{"formula": "TlBi2Te4", "sg": "R-3m", "xc": "r2SCAN+rVV10", "net magnetization [μ_B/atom]": 0.00}
{"formula": "mullite-type Al₄Bi₂O₉", "xc": "DFT (r2SCAN)", "net magnetization [μ_B/atom]": 0.00}
{"formula": "Y2NiS", "sg": "Cmcm", "xc": "DFT (r2SCAN)", "net magnetization [μ_B/atom]": 0.00}
{"formula": "Mn₅As₄", "sg": "P-43m", "xc": "DFT (r2SCAN)", "net magnetization [μ_B/atom]": 1.44}